Relaxed structures from a DFT study of N at the asymmetric 60° grain boundary (-9 3 4)/(-5 -1 20) in C11b MoSi2

They can include metastable forms and reference structures, such as a clean host or a free molecule. Learned potentials proposed many of the starting structures, and made any amorphous part.

The guest in the perfect crystal (Mo96NSi192), relaxed in r2SCAN:
289
Lattice="16.3259 0 0 6.2792 15.6866 0 -6.9071 6.6368 15.0217" pbc="T T T"
Mo 19.466 7.868 0.001
Si 8.161 1.286 0.104
Si 11.303 9.127 0.102
Si 16.238 2.532 0.219
Si 19.464 10.462 0.21
Mo 8.157 3.898 0.313
Mo 11.303 11.739 0.311
Si 16.35 5.236 0.413
Si 19.465 13.027 0.415
Si 8.159 6.51 0.522
Si 11.305 14.346 0.525
Mo 16.325 7.818 0.627
Mo 19.472 15.64 0.623
Si 8.162 9.076 0.73
Si 5.031 1.217 0.756
Si 13.195 2.566 0.832
Si 16.326 10.414 0.835
Mo 5.002 3.84 0.937
Mo 8.163 11.688 0.94
Si 13.201 5.131 1.037
Si 16.327 12.978 1.041
Si 8.163 14.282 1.147
Si 5.017 6.47 1.154
Mo 13.19 7.745 1.25
Mo 16.328 15.591 1.251
Si 5.017 9.033 1.358
Si 1.907 1.09 1.467
Si 10.049 2.515 1.46
Si 13.189 10.358 1.461
Mo 5.024 11.643 1.565
Mo 1.92 3.892 1.75
Si 10.049 5.081 1.665
Si 13.189 12.923 1.668
Si 1.889 6.422 1.799
Si 5.022 14.247 1.778
Mo 10.048 7.692 1.875
Mo 13.19 15.533 1.88
Si 15.073 1.117 2.008
Si 18.211 8.987 1.989
Si 6.904 2.466 2.089
Si 10.048 10.303 2.087
Mo 15.091 3.74 2.179
Mo 18.21 11.598 2.192
Si 6.907 5.031 2.297
Si 10.051 12.864 2.299
Si 15.078 6.37 2.402
Si 18.211 14.205 2.399
Mo 6.907 7.644 2.502
Mo 10.066 15.458 2.524
Si 15.077 8.934 2.605
Si 18.213 16.772 2.605
Si 3.774 2.405 2.724
Si 6.906 10.255 2.714
Mo 11.939 3.697 2.812
Mo 15.071 11.545 2.818
Si 3.784 5.011 2.95
Si 6.905 12.815 2.926
Si 11.935 6.309 3.021
Si 15.073 14.153 3.027
Mo 3.78 7.612 3.146
Si 11.932 8.876 3.231
Mo 6.899 15.407 3.155
Si 15.072 16.721 3.231
Si 3.768 10.211 3.344
Si 0.627 2.355 3.351
Mo 8.794 3.647 3.439
Mo 11.934 11.485 3.443
Si 3.767 12.773 3.548
Si 0.623 4.96 3.579
Si 8.792 6.259 3.65
Si 11.94 14.092 3.661
Mo 0.622 7.562 3.775
Mo 3.766 15.382 3.759
Si 8.791 8.825 3.857
Si 11.935 16.667 3.866
Si 13.82 2.315 3.963
Si 16.955 10.162 3.969
Mo 5.658 3.599 4.069
Mo 8.792 11.434 4.069
Si 13.816 4.881 4.172
Si 16.955 12.726 4.172
Si 5.655 6.214 4.284
Si 8.795 14.037 4.295
Mo 13.815 7.493 4.379
Mo 16.956 15.338 4.38
Si 5.653 8.781 4.489
Si 8.793 16.612 4.499
Si 10.678 2.263 4.588
Si 13.817 10.106 4.59
Mo 2.516 3.536 4.718
Mo 5.65 11.387 4.699
Si 10.676 4.83 4.792
Si 13.818 12.672 4.798
Si 2.514 6.172 4.917
Si 5.647 13.992 4.916
Mo 10.676 7.441 5.003
Mo 13.817 15.285 5.008
Si 2.512 8.733 5.116
Si 5.65 16.566 5.119
Si 10.677 10.053 5.216
Si 13.817 17.899 5.216
Mo -0.633 3.497 5.323
Mo 2.511 11.343 5.325
Si 7.536 4.78 5.422
Si 10.678 12.618 5.426
Si -0.628 6.114 5.535
Si 2.511 13.951 5.532
Mo 7.537 7.394 5.632
Mo 10.678 15.232 5.636
Si 15.697 8.683 5.739
Si 18.838 16.519 5.735
Si 7.536 10.004 5.844
Si 10.674 17.848 5.845
Mo 12.559 3.445 5.942
Mo 15.698 11.291 5.948
Si 4.396 4.73 6.05
Si 7.534 12.568 6.054
Si 12.56 6.058 6.15
Si 15.7 13.903 6.156
Mo 4.397 7.345 6.264
Mo 7.533 15.181 6.263
Si 12.559 8.626 6.359
Si 15.7 16.47 6.36
Si 4.394 9.956 6.473
Si 7.536 17.797 6.471
Mo 9.42 3.394 6.567
Mo 12.56 11.238 6.571
Si 1.254 4.68 6.676
Si 4.393 12.521 6.679
Si 9.419 6.007 6.776
Si 12.561 13.851 6.782
Mo 1.254 7.296 6.891
Mo 4.393 15.134 6.887
Si 9.419 8.575 6.983
Si 12.56 16.42 6.986
Si 1.255 9.907 7.098
Si 4.394 17.746 7.094
Mo 6.279 3.345 7.194
Mo 9.418 11.187 7.193
Si -1.883 4.627 7.297
Si 1.254 12.473 7.303
Si 6.278 5.958 7.405
Si 9.419 13.801 7.408
Mo 14.442 7.243 7.509
Mo 1.256 15.085 7.51
Si 6.278 8.526 7.613
Si 9.418 16.37 7.614
Si 14.443 9.856 7.719
Si 17.582 17.696 7.717
Mo 6.277 11.138 7.826
Mo 9.418 18.982 7.827
Si 11.304 4.575 7.919
Si 14.442 12.423 7.926
Si 3.137 5.909 8.035
Si 6.277 13.75 8.036
Mo 11.303 7.187 8.128
Mo 14.444 15.037 8.134
Si 3.137 8.477 8.242
Si 6.276 16.319 8.24
Si 11.302 9.803 8.342
Si 14.442 17.647 8.342
Mo 6.277 18.932 8.448
Si 8.16 4.525 8.546
Mo 3.138 11.089 8.453
Si 11.303 12.372 8.55
Si 0 5.857 8.658
Si 3.137 13.7 8.661
Mo 8.159 7.137 8.755
Mo 11.303 14.988 8.757
Si -0.003 8.427 8.867
Si 3.138 16.267 8.866
Si 8.162 9.753 8.968
Si 11.3 17.599 8.969
Mo -0.001 11.039 9.078
Mo 3.14 18.877 9.07
Si 5.019 4.478 9.175
Si 8.16 12.322 9.177
Si -3.136 5.798 9.27
Si -0.001 13.651 9.286
Mo 5.02 7.091 9.388
Mo 8.159 14.938 9.385
Si 13.186 8.373 9.481
Si 16.325 16.217 9.49
Si 5.019 9.704 9.598
Si 8.161 17.55 9.597
Mo 13.19 10.99 9.697
Mo 16.325 18.826 9.696
Si 1.881 4.429 9.804
Si 5.02 12.272 9.805
Si 10.043 5.744 9.889
Si 13.187 13.607 9.904
Mo 1.881 7.042 10.017
Mo 5.02 14.886 10.014
Si 10.043 8.319 10.099
Si 13.186 16.173 10.112
Si 1.88 9.654 10.226
Si 5.022 17.496 10.223
Mo 10.041 10.93 10.301
Mo 13.184 18.779 10.321
Si 1.88 12.221 10.433
Si 5.022 20.062 10.427
Si 6.897 5.698 10.524
Si 10.044 13.564 10.526
Mo -1.256 6.986 10.635
Mo 1.882 14.833 10.641
Si 6.901 8.273 10.733
Si 10.044 16.126 10.738
Si 1.883 17.443 10.848
Si -1.262 9.606 10.851
Mo 6.899 10.889 10.951
Mo 10.044 18.735 10.95
Si 1.884 20.005 11.047
Si -1.259 12.172 11.053
Si 3.763 5.657 11.161
Mo 11.938 6.915 11.234
Si 6.903 13.506 11.157
Mo 15.069 14.784 11.266
Si 3.765 8.225 11.369
Si 6.903 16.074 11.366
Si 11.931 9.547 11.461
Si 15.068 17.395 11.474
Mo 3.764 10.837 11.582
Mo 6.904 18.683 11.578
Si 11.934 12.155 11.651
Si 15.065 19.956 11.674
Si 0.626 5.607 11.789
Si 3.766 13.449 11.79
Mo 8.771 6.865 11.865
Mo 11.935 14.754 11.874
Si 0.624 8.174 11.996
Si 3.766 16.016 11.995
Si 8.784 9.497 12.088
Si 11.929 17.352 12.097
Mo 0.619 10.786 12.208
Mo 3.766 18.627 12.205
Si 8.773 12.105 12.281
Si 11.928 19.914 12.304
Si -2.511 5.548 12.41
Si 0.623 13.398 12.418
Mo 5.646 6.837 12.513
Mo 8.777 14.704 12.503
Si -2.516 8.11 12.59
Si 0.626 15.964 12.62
Si 5.654 9.455 12.725
Si 8.789 17.303 12.724
Mo -2.533 10.727 12.839
Mo 0.627 18.576 12.827
Si 5.65 12.021 12.93
Si 8.789 19.867 12.933
Si -2.52 13.359 13.039
Si 0.627 21.17 13.037
Mo 2.509 6.792 13.145
Si 10.65 7.998 13.119
Mo 5.65 14.634 13.144
Si 13.807 15.922 13.247
Mo 10.638 10.808 13.288
Si 2.51 9.403 13.354
Si 5.652 17.246 13.353
Mo 13.814 18.532 13.455
Si 2.509 11.969 13.561
Si 10.669 13.314 13.642
Si 5.65 19.813 13.559
Si 13.811 21.136 13.661
Mo -0.636 6.74 13.771
Si 7.526 8.01 13.842
Mo 2.509 14.582 13.77
Si 10.672 15.877 13.865
Si -0.637 9.353 13.982
Si 2.512 17.192 13.979
Mo 7.556 10.628 14.082
Mo 10.674 18.487 14.081
Si -0.643 11.918 14.189
Si 2.513 19.755 14.184
Si 7.541 13.259 14.287
Si 10.675 21.094 14.292
Mo -3.771 6.693 14.395
Mo -0.631 14.533 14.396
Si 4.397 7.974 14.497
Si 7.54 15.823 14.496
Si -3.68 9.222 14.58
Si -0.631 17.144 14.605
Mo 4.401 10.585 14.707
Mo 7.533 18.434 14.707
Si -3.794 11.921 14.821
Si -0.631 19.706 14.811
N -5.337 9.66 14.949
Si 4.399 13.197 14.918
Si 7.534 21.043 14.918
Mo -6.904 6.643 15.02

The guest in the perfect crystal (Mo96NSi192), relaxed in r2SCAN:
289
Lattice="16.3259 0 0 6.2792 15.6866 0 -6.9071 6.6368 15.0217" pbc="T T T"
Mo 0 0.003 0.001
Mo 3.142 7.844 0.001
Si 8.18 1.291 0.116
Si 11.309 9.127 0.109
Si 16.342 2.612 0.233
Si 19.468 10.456 0.212
Mo 8.176 3.905 0.323
Mo 11.327 11.728 0.33
Si 16.329 5.182 0.42
Si 19.469 13.024 0.418
Si 8.169 6.516 0.529
Mo 16.33 7.792 0.627
Si 11.383 14.308 0.574
Mo 19.487 15.64 0.615
Si 8.168 9.081 0.734
Si 5.104 1.275 0.787
Si 13.19 2.567 0.839
Si 16.333 10.403 0.841
Mo 8.17 11.68 0.95
Mo 5.047 3.862 0.956
Si 13.189 5.134 1.046
Si 16.337 12.972 1.048
Si 5.03 6.466 1.154
Si 8.199 14.28 1.179
Mo 13.192 7.742 1.258
Mo 16.345 15.589 1.255
Si 1.919 1.206 1.388
Si 5.027 9.03 1.358
Si 10.058 2.518 1.468
Si 13.199 10.348 1.471
Mo 1.89 3.81 1.577
Mo 5.027 11.644 1.564
Si 10.054 5.086 1.675
Si 13.215 12.914 1.687
Si 1.889 6.411 1.778
Si 5.031 14.256 1.775
Mo 10.054 7.694 1.887
Mo 13.225 15.537 1.902
Si 15.077 1.135 1.981
Si 18.214 8.977 1.984
Si 6.936 2.474 2.108
Si 10.057 10.303 2.097
Mo 15.074 3.746 2.191
Mo 18.217 11.591 2.192
Si 6.918 5.041 2.303
Si 10.062 12.868 2.308
Si 15.074 6.36 2.404
Si 18.219 14.203 2.404
Mo 6.912 7.647 2.509
Mo 10.073 15.485 2.533
Si 15.077 8.925 2.612
Si 18.218 16.773 2.611
Si 3.782 2.42 2.728
Si 6.913 10.256 2.717
Mo 11.939 3.698 2.82
Mo 15.083 11.536 2.825
Si 3.776 4.987 2.927
Si 6.917 12.825 2.923
Si 11.936 6.31 3.032
Si 15.089 14.15 3.039
Mo 3.771 7.597 3.133
Mo 6.917 15.438 3.126
Si 11.937 8.876 3.24
Si 15.089 16.724 3.245
Si 0.637 2.363 3.343
Si 3.771 10.207 3.341
Mo 8.804 3.652 3.452
Si 0.633 4.934 3.549
Mo 11.943 11.485 3.453
Si 3.772 12.776 3.547
Si 8.796 6.263 3.658
Si 11.949 14.097 3.665
Mo 0.63 7.544 3.759
Mo 3.774 15.388 3.755
Si 8.794 8.828 3.863
Si 11.948 16.675 3.871
Si 13.819 2.314 3.968
Si 16.96 10.154 3.97
Mo 5.662 3.602 4.076
Mo 8.797 11.439 4.075
Si 13.818 4.882 4.176
Si 16.961 12.723 4.176
Si 5.654 6.213 4.281
Si 8.802 14.051 4.285
Mo 13.818 7.492 4.389
Mo 16.964 15.338 4.385
Si 5.652 8.78 4.484
Si 8.801 16.622 4.491
Si 10.683 2.265 4.597
Si 13.821 10.103 4.598
Mo 2.515 3.548 4.698
Mo 5.653 11.392 4.693
Si 10.681 4.833 4.804
Si 13.823 12.671 4.805
Si 2.511 6.161 4.905
Si 5.655 14.003 4.905
Mo 10.679 7.443 5.02
Mo 13.824 15.286 5.016
Si 2.511 8.729 5.111
Si 5.654 16.572 5.111
Si 10.679 10.055 5.223
Si 13.822 17.901 5.223
Mo -0.627 3.497 5.321
Mo 2.513 11.341 5.321
Si 7.538 4.783 5.426
Si 10.681 12.622 5.428
Si -0.627 6.109 5.532
Si 2.515 13.953 5.532
Mo 7.535 7.395 5.634
Mo 10.681 15.235 5.638
Si 15.699 8.677 5.739
Si 18.842 16.522 5.74
Si 7.534 10.008 5.842
Si 10.676 17.848 5.844
Mo 12.561 3.448 5.952
Si 4.392 4.731 6.048
Mo 15.701 11.289 5.951
Si 7.536 12.575 6.049
Si 12.561 6.059 6.161
Si 15.703 13.902 6.161
Mo 4.39 7.345 6.258
Mo 7.535 15.186 6.255
Si 12.561 8.627 6.368
Si 15.703 16.47 6.366
Si 4.391 9.959 6.466
Si 7.533 17.798 6.469
Mo 9.421 3.397 6.577
Mo 12.561 11.237 6.579
Si 1.251 4.68 6.675
Si 4.393 12.527 6.673
Si 9.415 6.01 6.782
Si 12.563 13.85 6.786
Mo 1.251 7.293 6.887
Mo 4.396 15.139 6.884
Si 9.414 8.578 6.988
Si 12.561 16.417 6.99
Si 1.252 9.907 7.095
Si 4.397 17.749 7.097
Mo 6.274 3.344 7.196
Mo 9.418 11.189 7.201
Si -1.883 4.631 7.304
Si 1.254 12.476 7.303
Si 6.267 5.959 7.398
Si 9.42 13.801 7.408
Mo -1.886 7.242 7.518
Mo 1.257 15.088 7.513
Si 6.266 8.53 7.604
Si 9.416 16.367 7.612
Si 14.443 9.854 7.725
Si 17.583 17.699 7.723
Mo 6.272 11.144 7.819
Mo 9.412 18.98 7.821
Si 11.304 4.579 7.93
Si 14.443 12.423 7.931
Si 3.126 5.907 8.027
Si 6.277 13.755 8.032
Mo 14.443 15.034 8.14
Mo 11.297 7.191 8.161
Si 3.126 8.48 8.234
Si 6.278 16.321 8.24
Si 11.303 9.806 8.35
Si 14.439 17.642 8.342
Mo 3.132 11.094 8.447
Si 8.148 4.525 8.537
Mo 6.277 18.931 8.452
Si 11.303 12.372 8.554
Si -0.003 5.857 8.663
Mo 8.145 7.144 8.749
Si 3.135 13.707 8.659
Mo 11.3 14.981 8.762
Si -0.003 8.428 8.87
Si 3.139 16.272 8.868
Si 8.147 9.763 8.957
Si 11.285 17.587 8.962
Mo -0.002 11.041 9.08
Mo 3.138 18.885 9.08
Si 5 4.472 9.166
Si 8.158 12.33 9.173
Si -3.139 5.809 9.293
Si 0 13.653 9.288
Mo 4.999 7.094 9.377
Mo 8.161 14.935 9.386
Si 13.187 8.374 9.499
Si 16.326 16.219 9.492
Si 5 9.715 9.586
Si 8.158 17.545 9.598
Mo 13.184 10.986 9.706
Mo 16.316 18.83 9.704
Si 1.877 4.427 9.805
Si 5.004 12.286 9.795
Si 10.022 5.747 9.893
Si 13.187 13.599 9.915
Mo 1.874 7.042 10.016
Mo 5.021 14.888 10.013
Si 10.022 8.34 10.101
Si 13.18 16.161 10.116
Si 1.878 9.658 10.225
Si 5.025 17.496 10.228
Mo 10.036 10.94 10.329
Mo 13.155 18.763 10.307
Si 1.88 12.227 10.432
Si 5.027 20.065 10.439
Si 6.841 5.698 10.494
Si 10.046 13.55 10.537
Mo 1.881 14.839 10.643
Mo -1.259 6.991 10.651
Si 6.84 8.293 10.702
Si 10.044 16.115 10.743
Si -1.252 9.604 10.859
Mo 6.875 10.91 10.935
Si 1.886 17.449 10.853
Mo 10.039 18.727 10.951
Si -1.254 12.175 11.062
Si 1.91 20.016 11.064
Si 3.753 5.655 11.159
Si 6.9 13.508 11.161
Mo 11.929 6.942 11.266
Mo -1.255 14.788 11.269
Si 3.753 8.229 11.366
Si 6.908 16.067 11.371
Si 11.957 9.552 11.483
Si 15.068 17.384 11.475
Mo 3.759 10.843 11.578
Mo 6.91 18.678 11.583
Si 14.939 19.926 11.594
Si 11.932 12.12 11.684
Si 0.635 5.605 11.798
Mo 8.661 6.898 11.809
Si 3.766 13.456 11.791
Mo 11.928 14.73 11.894
Si 0.634 8.177 12.004
Si 8.66 9.556 12.021
Si 3.769 16.019 12
Si 11.923 17.338 12.102
Mo 0.631 10.792 12.21
Mo 3.778 18.619 12.207
Si 8.788 12.084 12.309
Si 11.909 19.908 12.303
Si -2.471 5.533 12.436
Si 0.63 13.403 12.419
Mo 5.631 6.841 12.511
Mo 8.792 14.68 12.519
Si -2.471 8.145 12.646
Si 0.632 15.967 12.626
Si 5.63 9.461 12.724
Si 8.792 17.292 12.73
Mo -2.501 10.75 12.835
Mo 0.627 18.611 12.835
Si 0.329 21.05 12.83
Si 5.644 12.029 12.936
Si 8.792 19.861 12.938
Si -2.509 13.35 13.046
Mo 2.515 6.79 13.149
Si 10.375 8.25 13.062
Mo 5.654 14.633 13.147
Si 13.814 15.915 13.25
Si 2.513 9.407 13.358
Si 5.66 17.241 13.361
Mo 13.811 18.528 13.449
N -5.176 6.765 13.463
Mo 10.674 10.656 13.455
Si 2.514 11.976 13.564
Si 5.668 19.806 13.569
Si 10.679 13.3 13.671
Si 13.788 21.131 13.652
Mo -0.592 6.739 13.784
Mo 2.514 14.587 13.774
Si 7.509 8.039 13.861
Si 10.676 15.864 13.876
Si -0.611 9.36 13.99
Si 2.524 17.202 13.99
Mo 7.533 10.639 14.076
Mo 10.679 18.477 14.084
Si -0.619 11.927 14.194
Si 2.552 19.777 14.216
Si 7.535 13.249 14.296
Si 10.675 21.091 14.293
Mo -0.623 14.538 14.398
Mo -3.539 6.678 14.549
Si 4.396 7.976 14.499
Si 7.54 15.813 14.504
Si -3.727 9.285 14.633
Si -0.625 17.147 14.61
Mo 4.4 10.588 14.712
Mo 7.548 18.423 14.717
Si -3.756 11.864 14.821
Si -0.612 19.713 14.836
Si 4.398 13.201 14.923
Si 7.552 21.036 14.93
